DFT results

Calculations on AgCuPtF$_6$ (space group #102) with r2SCAN meta-GGA (remark: has imaginary modes) yield a most negative phonon frequency of -13 cm^-1 and a frequency of the highest phonon mode of 522 cm^-1.